Computed values

Task: estimate the r2SCAN meta-GGA result for a Ga atom (bonded to 4 O; 3.87 Å from the defect) at interstitial H (charge +1; as a hydroxyl; nearest metals Ga at 2.3 Å, Ga at 2.7 Å, Zn at 2.7 Å, In at 2.8 Å and Zn at 3.0 Å) in amorphous InGaZnO4 quenched at 270 K/ps (remark: not checked against measurements; a learned potential made the glass; without the cell's charged background, about 0.2 eV higher per unit of positive charge; with the core hole its sign may differ).
Answer: initial-state Ga 1s binding energy relative to the average for gallium in the defect-free film -0.37 eV and Ga 1s binding energy shift in the initial-state approximation, relative to the same atom without the defect 0.06 eV